Calculated properties

We ran HSE06 (partly with r2SCAN force constants) + T-matrix and Boltzmann transport on Ge on C's site in 3C-SiC [F-43m] (neutral, 1e20 defects/cm³) (remark: the same calculation in r2SCAN missed its lab check) and found that its average defect scattering rate of 2 THz phonons from the force-constant difference alone is 0.066 ns⁻¹, its average defect scattering rate of 3 THz phonons from the force-constant difference alone is 0.37 ns⁻¹, its average defect scattering rate of 4 THz phonons from the force-constant difference alone is 1.4 ns⁻¹, its average defect scattering rate of 6 THz phonons from the force-constant difference alone is 13 ns⁻¹, its average defect scattering rate of 8 THz phonons from the force-constant difference alone is 120 ns⁻¹ and its average defect scattering rate of 12 THz phonons from the force-constant difference alone is 76 ns⁻¹.